Computed values

MoH2Cp2 adsorbed on Mo(110) precovered with 11.4 H per nm², lateral cell area: 1.75 nm² / r2SCAN+rVV10//rev-vdW-DF2 (remark: the same calculation in rev-vdW-DF2 missed its lab check on clean surfaces; an adsorbed state may be short-lived) / surface binding energy of the adsorbate, E_b (negative if bound): -3.77 eV
beta-trisilicon tetranitride, Si-site C adjacent to N-site C (CSi–CN), charge 0, spin 1/2, on the N site with 3 Si at a mean 1.73 Å, about Cs symmetry, nucleus: N with 3 Si at 1.73 to 1.74 Å, 2.93 Å from the atom with the most spin, mean of 2 alike / DFT-HSE06 / integrated p spin density inside the atomic PAW sphere: 0.007 electrons
gaseous ZrCl(NH2), name: amidochlorozirconium / ωB97M-V//ωB97X-D3(BJ) (remark: a ground state's spin is unsure) / proportion of Zr 5s character in the vertically ionised molecular orbital: 57 % / proportion of Zr 4d character in the vertically ionised molecular orbital: 35 % / proportion of the orbital losing an electron on vertical ionization that is not described by the free atoms' occupied shells: 6 % / RMS radius of the vertically ionized orbital: 1.8 angstrom
InGaZnO4 (amorphous, low density, 5.53 g/cm³), O atom (bonded to 1 In and 2 Ga; 3.62 Å from the defect) at an O vacancy holding one H (charge -1; as H on metal; the missing O was bonded to 2 In and 1 Zn; nearest metals In at 2.0 Å, In at 2.1 Å, Zn at 2.7 Å, Zn at 3.5 Å and In at 3.6 Å) / LAK on r2SCAN geometries (remark: such values missed their lab check; a learned potential made the glass; it may ionize in a larger cell; metals trap two of the electrons, and in HSE06 such forms are almost never as stable as charge +1) / C_Q(¹⁷O): 5.12 MHz
unmodified anatase TiO2(101), etch step *TiCl3 + HCl(g) → *TiCl3-Cl + H (on 1 O) (HCl splitting its H-Cl bond; once the site has reacted with 3 HCl), A = 1.16 nm² per surface cell / rev-vdW-DF2//r2SCAN+rVV10 (remark: not checked against measurements; a higher saddle may lie on the way; a lower path may exist; the saddle covers only a later part of the step; the saddle may be that of another motion) / intrinsic barrier from the adsorbed state: 0.40 eV / transition state energy with respect to the separated reactants: -0.16 eV
gaseous MoCl5(OMe2) / PBE0-D3(BJ) / shortest Mo-Cl distance, centre to ligand: 2.231 angstrom / upper end of the range of central Mo to ligand Cl distances: 2.310 angstrom / coordination bond length Mo-O, central atom to ligand: 2.273 angstrom / IAO atomic charge at the Mo centre: 1.26 e / QTAIM charge on the central Mo: 2.20 e
hafnium dioxide (HfO2) (space group Pca21, No. 29), O self-interstitial (O(i)), spin-1/2 center with charge +1 and roughly C1 symmetry / DD-PBE0 on HSE06 geometries (remark: this charge is never the stable one; the electron may be partly the host's own) / net unpaired spin on all hafnium atoms combined: -0.01 electrons / net unpaired spin on all oxygen atoms combined: 1.01 electrons
α-PbO2-type TiO2 co-doped with 1 Y on Ti sites and 1 F on O sites in 16 formula units, most favorable arrangement found, no external stress / HSE06 on r2SCAN+rVV10 geometries (remark: the same calculation in r2SCAN+rVV10 missed its lab check; the rutile cell can't hold a distortion that may lower it; these methods wrongly put other TiO2 phases below rutile; the α-PbO2-type cell's phonons weren't tested) / energy relative to rutile: -17.3 meV per formula unit
gas-phase dissociative ionization e⁻ + Ge(OH)(OiPr) → Ge(OH) + OiPr⁺ (rearranged) + 2 e⁻ / ωB97M-V//ωB97X-D3(BJ) (remark: not checked against measurements) / thermochemical onset at 0 K: 9.58 eV
Mo3Al (space group Pm-3n, No. 223), off-center O on the Al site / RPBE (remark: not checked against measurements) / E_f − E_f,min for O sites, Mo-rich limit bounded by zero native defect formation energy: 0.37 eV / E_f − E_f,min for O sites, Al-rich limit bounded by zero native defect formation energy: 2.25 eV / formation energy relative to the most stable O site, at the midpoint of the chemical potential range: 1.31 eV
molybdenum monocarbide (MoC) (space group P-6m2, No. 187), C-site Ru (RuC), element-rich limits at μ_i = μ_i(pure element) or where a vacancy formation energy reaches zero, other compounds neglected / DFT-r2SCAN (remark: not checked against measurements; may not be converged with the cell's size) / solution energy of Ru under Mo-rich conditions, relative to bulk Ru: 6.50 eV / solution energy of Ru under C-rich conditions, relative to bulk Ru: 6.92 eV
Ga-Zn-O in the amorphous phase (Ga:Zn at. ratio 1:1), Zn atom (bonded to 4 O; 2.92 Å from the defect) at an O vacancy holding one H (charge -1; as H on metal; the missing O was bonded to 2 Ga and 2 Zn; nearest metals Ga at 1.3 Å, Zn at 1.8 Å, Zn at 2.1 Å, Zn at 3.2 Å and Zn at 3.4 Å) / DFT-r2SCAN (remark: not checked against measurements; a learned potential made the glass; metals trap two of the electrons, and in HSE06 such forms are almost never as stable as charge +1; without the cell's charged background, about 0.2 eV higher per unit of positive charge; with the core hole its sign may differ) / Zn 1s binding energy shift without final-state effects, relative to the Zn average in the defect-free film: 0.17 eV / defect-induced initial-state shift in the Zn 1s binding energy of the same atom: -0.23 eV
diamond-cubic Ge (space group Fd-3m), interstitial Au, in the lowest form on its migration path / DFT-HSE06 (remark: the same calculation in r2SCAN missed its lab check) / minimum principal component of the elastic dipole tensor, charge state +1, Fermi level at the valence band maximum (positive for expansion): 8.4 eV / intermediate principal value of the elastic dipole tensor (positive = expansive) for charge state +1, Fermi level at the VBM: 11.4 eV / maximum eigenvalue of the elastic dipole tensor P_ij for q = +1 and E_F = E_VBM (positive = expansive): 11.4 eV
the reaction CH3OH* → CH3* + OH* on Rh(111) precovered with 1.9 acac per nm², 1.57 nm² cell, acac: acetylacetonate / optB88-vdW//rev-vdW-DF2 (remark: the same calculation in rev-vdW-DF2 missed its lab check on clean surfaces' barriers; the clean surface's cell may differ in width) / change in transition-state energy from the clean surface, with both energies relative to the gas: -0.33 eV
a-InGaZnO (In:Ga:Zn = 2:2:1), O atom (bonded to 3 In and 1 Zn at 2.01 to 2.26 Å), melt-quench model no. 1, without defects / LAK on r2SCAN geometries (remark: such values missed their lab check; a learned potential made the glass) / C_Q(¹⁷O): -1.29 MHz
interstitial O in amorphous In-Ga-Zn oxide (In:Ga:Zn = 3:2:1), Fermi level at the conduction band minimum, against ½O2 / HSE06 (relaxed in HSE06) (remark: a learned potential made the glass; not checked against measurements, and a related check on crystals missed) / σ of the defect formation energy E^f over all sampled sites for q = 0: 0.22 eV / σ of the defect formation energy E^f over all sampled sites for q = -1: 0.19 eV / σ of the defect formation energy E^f over all sampled sites for q = -2: 0.20 eV